According to r²SCAN, SrPb2OsO6 (P2_1/c, monoclinic) has a first-neighbor distance r(Os–O) of 1.90 Å, a first-neighbor distance r(Pb–O) of 2.43 Å and a first-neighbor distance r(Sr–O) of 2.46 Å.
According to r2SCAN+U, MnAlW2O8 (P-1, triclinic) has a first-neighbor distance r(W–O) of 1.80 Å, a first-neighbor distance r(Al–O) of 1.81 Å and a first-neighbor distance r(Mn–O) of 2.01 Å.
At the r2SCAN+rVV10 level, SmDyS2I2 (Pmm2, orthorhombic) shows a first-neighbor distance r(Dy–S) of 2.73 Å, a first-neighbor distance r(Sm–S) of 2.75 Å, a first-neighbor distance r(Dy–I) of 3.03 Å and a first-neighbor distance r(Sm–I) of 3.08 Å.
At the r2SCAN+rVV10 level, ordered Sn0.75Ge0.25Se (Pm, monoclinic) shows a first-neighbor distance r(Ge–Se) of 2.55 Å and a first-neighbor distance r(Sn–Se) of 2.73 Å.
According to r²SCAN, Au4Al (P2_13, cubic) has a first-neighbor distance r(Au–Al) of 2.60 Å.
At the r²SCAN level, Ba8La (I4/mmm, tetragonal) shows a first-neighbor distance r(Ba–La) of 4.31 Å and a closest Ba–Ba contact distance of 4.34 Å.
At the r2SCAN+rVV10 level, Tl2Sr2USe6 (C2/m) shows a first-neighbor distance r(U–Se) of 2.70 Å, a first-neighbor distance r(Sr–Se) of 3.08 Å and a first-neighbor distance r(Tl–Se) of 3.17 Å.
According to r2SCAN+rVV10, Tl5Os2Br12 (P-1, triclinic) has a closest Os–Os contact distance of 2.23 Å, a first-neighbor distance r(Os–Br) of 2.44 Å and a first-neighbor distance r(Tl–Br) of 3.09 Å.
According to r²SCAN, CaIr2Al9 (P6/mmm, hexagonal) has a first-neighbor distance r(Ir–Al) of 2.34 Å and a first-neighbor distance r(Ca–Al) of 3.54 Å.
According to r2SCAN+U, CaBiMnO5 (P21/c) has a first-neighbor distance r(Mn–O) of 1.67 Å, a first-neighbor distance r(Bi–O) of 2.12 Å and a first-neighbor distance r(Ca–O) of 2.31 Å.
According to r²SCAN, ErScS3 (Pnma, orthorhombic) has a first-neighbor distance r(Sc–S) of 2.52 Å and a first-neighbor distance r(Er–S) of 2.70 Å.
At the r2SCAN+rVV10 level, Pt2S3 (R-3m, rhombohedral) shows a first-neighbor distance r(Pt–S) of 2.31 Å.
At the r2SCAN+rVV10 level, C17H13F3O2S (P-1, triclinic) shows a first-neighbor distance r(H–O) of 1.01 Å, a first-neighbor distance r(C–H) of 1.08 Å, a first-neighbor distance r(C–O) of 1.24 Å, a closest C–C contact distance of 1.34 Å, a first-neighbor distance r(C–F) of 1.35 Å and a first-neighbor distance r(C–S) of 1.77 Å.
At the r²SCAN level, TaNbMo6 (Amm2) shows a closest Mo–Mo contact distance of 2.74 Å, a first-neighbor distance r(Nb–Mo) of 2.75 Å and a first-neighbor distance r(Ta–Mo) of 2.75 Å.
According to r2SCAN+rVV10, C12H10CuN4O4 (P21/c) has a first-neighbor distance r(C–H) of 1.08 Å, a closest N–N contact distance of 1.28 Å, a first-neighbor distance r(O–N) of 1.29 Å, a closest C–C contact distance of 1.39 Å and a first-neighbor distance r(Cu–O) of 1.90 Å.
At the r²SCAN level, SrPd6Ga12 (R-3m, rhombohedral) shows a closest Ga–Ga contact distance of 2.49 Å, a first-neighbor distance r(Pd–Ga) of 2.50 Å and a first-neighbor distance r(Sr–Ga) of 3.28 Å.
At the r²SCAN level, SrCu4Ag (Cmmm, orthorhombic) shows a closest Cu–Cu contact distance of 2.48 Å, a first-neighbor distance r(Cu–Ag) of 2.74 Å and a first-neighbor distance r(Sr–Cu) of 3.00 Å.
According to r2SCAN+U, Sr3NiNb2O9 (P-3m1) has a first-neighbor distance r(Nb–O) of 1.91 Å, a first-neighbor distance r(Ni–O) of 2.04 Å and a first-neighbor distance r(Sr–O) of 2.81 Å.
At the r²SCAN level, Rh3AgZn4 (P4/mmm, tetragonal) shows a first-neighbor distance r(Rh–Zn) of 2.57 Å and a first-neighbor distance r(Ag–Zn) of 2.65 Å.
According to r2SCAN+U, Y2CuFeO6 (P2_1/c, monoclinic) has a first-neighbor distance r(Fe–O) of 1.97 Å, a first-neighbor distance r(Cu–O) of 1.98 Å and a first-neighbor distance r(Y–O) of 2.24 Å.
According to r²SCAN, CsPu2F8 (C2/m, monoclinic) has a first-neighbor distance r(Pu–F) of 2.29 Å and a first-neighbor distance r(Cs–F) of 3.00 Å.
According to r2SCAN+U, Ni2PdTiO6 (R3, rhombohedral) has a first-neighbor distance r(Ti–O) of 1.89 Å, a first-neighbor distance r(Ni–O) of 1.99 Å and a first-neighbor distance r(Pd–O) of 1.99 Å.
According to r²SCAN, PdRuO4 (P2_1/c, monoclinic) has a first-neighbor distance r(Ru–O) of 1.95 Å and a first-neighbor distance r(Pd–O) of 1.99 Å.
At the r²SCAN level, Sc2Fe2Ge2C (C2/m) shows a first-neighbor distance r(Fe–C) of 1.84 Å, a first-neighbor distance r(Sc–C) of 2.39 Å and a first-neighbor distance r(Fe–Ge) of 2.40 Å.